DFT results

conversion of adsorbed CH₃NC(CH₃)O and adsorbed oxygen into adsorbed CH₃C(O)NCH₂ and adsorbed OH on Rh(111) by r²SCAN+rVV10//rev-vdW-DF2 (remark: the same calculation in rev-vdW-DF2 missed its lab check; the slab's lower magnetic state isn't used) => activation barrier from the separately adsorbed reactants 1.40 eV
cyclo[CCH(O)CH₂CHCHCH](ads) + O(ads) → cyclo[CCH(O)CHCHCHCH](ads) + OH(ads) on Ru(10-11) by r²SCAN+rVV10//rev-vdW-DF2 (remark: the same calculation in rev-vdW-DF2 missed its lab check; a much lower path may exist) => activation barrier from the separately adsorbed reactants 1.66 eV
the reaction SiCl* + H* → HCl* + Si* on Si-terminated NiSi2(111) by optB88-vdW//rev-vdW-DF2 (remark: the same calculation in rev-vdW-DF2 missed its lab check) => activation barrier from the separately adsorbed reactants 1.23 eV
conversion of adsorbed CCHCHCHC and adsorbed oxygen into adsorbed CCHCHCC and adsorbed OH on Mo(110) by r²SCAN+rVV10//rev-vdW-DF2 (remark: the same calculation in rev-vdW-DF2 missed its lab check) => activation barrier from the separately adsorbed reactants 1.77 eV
the reaction CH3CH2C(O)CHCCHCH* + O* → CH3CH2C(O)CHCCHC* + OH* on Ir(211) by RPBE//rev-vdW-DF2 => activation barrier from the separately adsorbed reactants 1.75 eV
*Ti(N(CH₃)₂)2Cl₂ + *AlH₃ → *Ti(N(CH₃)₂)2Cl + *AlH₃Cl on γ-TiAl(110) (Al-terminated) by r²SCAN+rVV10//rev-vdW-DF2 (remark: the same calculation in rev-vdW-DF2 missed its lab check; the slab's lower magnetic state isn't used; further bonds break past the saddle) => activation barrier from the separately adsorbed reactants 0.93 eV
the reaction Ti(N(CH3)2)2Cl2* + H* → Ti(N(CH3)2)Cl2* + HN(CH3)2* on Si-terminated C54-TiSi2(111) by r²SCAN+rVV10//rev-vdW-DF2 (remark: the same calculation in rev-vdW-DF2 missed its lab check) => activation barrier from the separately adsorbed reactants 1.37 eV
TaBr₂_ad + H_ad → TaBr_ad + HBr_ad on TaN(10-11) (ε phase, N-terminated) by rev-vdW-DF2 (remark: this method missed its lab check; only an estimate, as no saddle converged) => activation barrier from the separately adsorbed reactants 3.07 eV